Simulation summary

Bi2RuFeO6 in R3, +4.5% shear strain between [1-100] and [0001] by PET-OMat-S (machine-learned potential) -> strain energy E$_s$ 2.992 meV atom⁻¹, stress in shear 1.642 GPa
Sb$_2$OSe$_2$ in P4/nmm, under uniaxial strain of -3% in the [100] direction by PBE+D4 -> strain energy E$_s$ 5.221 meV atom⁻¹, tension-positive uniaxial stress -1.651 GPa
Mo2S2SeTe in P3m1, -3% biaxial strain in the (0001) plane by rev-vdW-DF2 -> strain energy E$_s$ 27.13 meV atom⁻¹, average in-plane normal stress (+ tensile, − compressive) -7.420 GPa
GeSiO$_4$ in I$\bar{4}$, -3% (001) biaxial strain, out-of-plane dimension fixed by optB88-vdW (remark: doubtful: it includes the strain energy of another functional's geometry) -> strain energy E$_s$ 2.012 meV atom⁻¹
InGaTeSe in Ima2, +1% uniaxial strain along [100] by MACE-MPA-0 (machine-learned potential) -> strain energy E$_s$ 0.494 meV atom⁻¹, tension-positive uniaxial stress 0.517 GPa
Sn$_3$S$_5$Se in Cm, +2.25% shear, axes [100] and [010] by PBE+D3(BJ) -> strain energy E$_s$ 0.715 meV atom⁻¹, stress in shear 0.445 GPa
Mg$_2$SiO$_4$ (magnesium orthosilicate) in P$\bar{3}$m1, -3% isotropic strain within the (10$\bar{1}$0) plane by rigid-ion Morse (force field) -> strain energy E$_s$ 14.37 meV atom⁻¹, average in-plane normal stress (+ tensile, − compressive) -7.135 GPa
3C-silicon carbide, under uniaxial strain of +2.4% in the [001] direction by GFN1-xTB (tight binding) -> strain energy E$_s$ 4.972 meV atom⁻¹, tension-positive uniaxial stress 5.978 GPa
Zr$_2$N in P4$_2$/mnm, -4.5% isotropic strain within the (001) plane by PET-OMat-S (machine-learned potential) -> strain energy E$_s$ 75.32 meV atom⁻¹, average in-plane normal stress (+ tensile, − compressive) -19.25 GPa
TiNbVN3 in Imm2, +2.25% shear strain between [100] and [001] by PET-OMat-S (machine-learned potential) -> strain energy E$_s$ 2.865 meV atom⁻¹, stress in shear 4.030 GPa
Pb$_2$ZrHfO$_6$ in Pmm2, under uniaxial strain of +1.6% in the [001] direction by CHGNet 0.3.0 (machine-learned potential) -> strain energy E$_s$ 0.780 meV atom⁻¹, tension-positive uniaxial stress 0.934 GPa
WMoS4 in P-3m1, +0.5% biaxial strain in the (0001) plane by SevenNet-0+D3(BJ) (machine-learned potential) -> strain energy E$_s$ 0.804 meV atom⁻¹, average in-plane normal stress (+ tensile, − compressive) 1.467 GPa
Au$_2$SrSnO$_4$ in P$\bar{3}$m1, +3.6% (10$\bar{1}$0) biaxial strain, out-of-plane dimension fixed by SevenNet-l3i5 (machine-learned potential) -> strain energy E$_s$ 27.07 meV atom⁻¹, average in-plane normal stress (+ tensile, − compressive) 6.140 GPa
Sr$_2$TiSnO$_6$ in Fm$\bar{3}$m, +1% isotropic strain within the (110) plane by DFT-PBE -> strain energy E$_s$ 2.252 meV atom⁻¹, average in-plane normal stress (+ tensile, − compressive) 2.969 GPa
Co2Au3In3 in P3m1, +3% uniaxial strain along [0001], other dimensions held by rVV10 (remark: doubtful) -> strain energy E$_s$ 4.224 meV atom⁻¹
TiSi$_2$O$_6$ in C222, -0.75% isotropic strain within the (001) plane by MACE-MPA-0 (machine-learned potential) -> strain energy E$_s$ 0.587 meV atom⁻¹, average in-plane normal stress (+ tensile, − compressive) -0.781 GPa